Computed values

According to r2SCAN+rVV10, an unsupported 6-cation-layer HfO2 (-111) slab cleaved from the monoclinic P21/c phase (bare, doped with 1 Y for Hf and 1 interstitial H per 44 Å² cell, dopants in the second cation layer) (remark: not checked against measurements) has an average effective coordination number of Y of 6.8, a mean distance from Y to its bonded neighbours of 2.247 Å, an average net Bader charge per Y atom of 2.24 e, a minimum separation d_min between yttrium and hydrogen atoms of 2.69 Å and an average change in the vectors between bonded atoms far from any dopant of 0.01 Å. At the r2SCAN+rVV10 level, an isolated slab of 7 cation layers cleaved from bulk α-Al2O3 (corundum, R-3c) along the (0001) plane (indexed on a 4.8 × 4.8 × 13.0 Å cell, 2×2 cell, bare, doped with 1 Y for Al per 78 Å² cell, dopants in the outermost cation layer) (remark: not checked against measurements) shows an average effective coordination number of Y of 3.0, a mean distance from Y to its bonded neighbours of 2.021 Å, an average net Bader charge per Y atom of 2.14 e and an average change in the vectors between bonded atoms far from any dopant of 0.00 Å. At the r2SCAN+rVV10 level, an unsupported 6-cation-layer (100) slab cleaved from ferroelectric o-ZrO2 (Pca21) (2 Y_Zr (2nd cation layer) + 1 V_O per 1×2 cell, cell area 51 Å², clean slab, polar axis ∥ [001]) (remark: not checked against measurements; the doped film is only metastable) shows an average effective coordination number of Y of 5.85, a mean distance from Y to its bonded neighbours of 2.237 Å, an average net Bader charge per Y atom of 2.21 e, a shortest Y–Y distance of 3.72 Å, a minimum distance between Y and the oxygen vacancy of 2.02 Å and an average change in the vectors between bonded atoms far from any dopant of 0.02 Å.